Simulation summary

[LAK ΔSCF on r2SCAN geometries] amorphous InGaZnO4, In atom (neighbours O at 2.03, 2.10, 2.15, 2.40 and 2.53 Å; H at 1.92 Å; nearest metal Zn at 3.00 Å; 1.92 Å from the defect) at interstitial H (charge -1; as H on metal; nearest metals In at 1.9 Å, In at 2.0 Å, Zn at 3.3 Å, Zn at 3.3 Å and Ga at 3.3 Å) (remark: not checked against measurements; a learned potential made the glass; usually not the lowest form at this charge; without the cell's charged background, about 0.2 eV higher per unit of positive charge): In 3d XPS binding energy shift vs. the mean over In atoms in the defect-free film = -0.34 eV